Simulation summary

LDA (VWN) run on C11b Cr2Al (space group I4/mmm), +1% uniaxial strain along [110] finished: calculated bandgap = 0.00 eV